Computed values

| crystal | symmetry | case | theory | result |
|---|---|---|---|---|
| Hf2Ru5AlB2 | P4/mbm | 99Ru Mössbauer spectroscopy | DFT-r2SCAN | average isomer shift relative to Ru metal -0.22 mm/s |
| Bi2FePd3O8 | P-1 | - | r2SCAN+U | DOS at the Fermi level (SOC included) 0.22 per eV per atom |